Task: estimate the rev-vdW-DF2 result for the band of the Si-O stretch of OH bonded to Si (mixed with the motion of the slab's own bonds; one mode per cell) at the reacting site after the step O-HfCl3* + H2S → O-HfCl2(SH)* + HCl (earlier: HfCl4 binds at O-H and loses Cl as HCl) on (101) surface of α-cristobalite SiO₂ with 4.9 Q³ silanols/nm² (cell area 1.6 nm²) (remark: such values missed their lab check in r2SCAN+rVV10; the product may have lower forms).
Answer: ω_harm 921 cm^-1

Task: estimate the r2SCAN+rVV10 result for the band of the Ge-H stretch of GeH bonded to Si (one mode per cell) at the reacting site after the step GeH3* → GeH* + H2(g) (at two bonded surface atoms (Si-GeH3 and Si-H)) on otherwise H-covered Si(110) (1.3 nm² cell) (remark: the product may have lower forms).
Answer: ω_harm 1950 cm^-1, anharmonicity-corrected wavenumber (Morse model) 1875 cm^-1 and harmonic frequency ω of the deuterated analog (D for H) 1388 cm^-1